{"formula": "Cs₃OsN₃", "sg": "P6₃/m, No. 176", "xc": "r2SCAN+rVV10", "density of states effective mass for electrons [m0]": 3.7, "conduction band effective density of states N_c at 300 K [per cm³]": 1.8e+20, "gap to the next-higher conduction band [eV]": 0.46, "effective mass of holes [m0]": 4.8, "hole DOS effective mass [m0]": 4.1, "effective DOS N_v (T = 300 K) [per cm³]": 2.1e+20}